crystal & space group & system & theory & remark & result \\
\hline
rhombohedral Na2LiIrCl6 & R3 & - & DD-r2SCANH & - & calculated largest spacing between adjacent energy levels near the Fermi level 5.891 eV; calculated E_LUMO − E_HOMO 5.891 eV \\
tetragonal Ag2HgO4 & I41/a & V_O⁰, calculated in a cell of 28 atoms & r2SCAN & - & calculated E_LUMO − E_HOMO 0.164 eV \\
monoclinic Nb9Ni2Pt16 & C2/m & widely separated impurity pair & r2SCAN+SOC & doubtful: it includes the strain energy of another functional's geometry & defect pairing energy (negative when pairing is favourable) 0.002 eV \\
antiferroelectric KCN(001) & - & film thickness 5.3 Å & HSE06 & - & surface energy per unit area 0.27 J m-2 \\
orthorhombic SiS2 & Ibam & Li_Si, 1 of 12 replaced & DD-PBE0 & - & calculated largest spacing between adjacent energy levels near the Fermi level 2.186 eV; calculated E_LUMO − E_HOMO 2.038 eV; net spin magnetic moment per cell 1 Bohr magnetons; highest spin magnetic moment among all atomic sites 0.375 Bohr magnetons \\
AgAl7 & R-3m & neutral H interstitial, 32-atom cell, Ag-rich & r2SCAN & - & formation enthalpy 0.82 eV \\
tetragonal NbW3Mo2(101) & P4/mmm & film thickness 12.0 Å & PET-OMat-S (machine-learned potential) & - & surface energy per unit area 3.26 J m-2 \\
monoclinic K2CdGeSeS3 & Cm & - & PET-OMat-S (machine-learned potential) & - & compression modulus 22 GPa \\
trigonal MgZn2N2(11-20) & P-3m1 & film thickness 9.9 Å & r2SCAN & - & E_vac − E_CBM 3.77 eV \\
monoclinic Ir3Cu4Al3(100) & P2/m & film thickness 16.9 Å & vdW-DF-C09 & - & density of electronic states g(E) within roughly 0.2 eV on either side of the Fermi level 0.468 states/eV per atom \\
hexagonal Ti4C2AsP(11-20) & P-6m2 & film thickness 7.8 Å & PBEsol & - & surface energy per unit area 2.38 J m-2 \\
monoclinic Ni2Al9 & P21/c & - & r2SCAN & - & density of electronic states g(E) within roughly 0.4 eV on either side of the Fermi level 0.312 states/eV per atom \\